Computed values

Compound	Space group	Case	Theory	Density of states within about 0.4 eV of the Fermi level [states/eV per atom]
Ti2Pd3Si2	R3m, #160	germanium incorporated on the silicon sublattice (Ge(Si)) (11-fold site), 25% Ge	GGA-PBEsol	0.460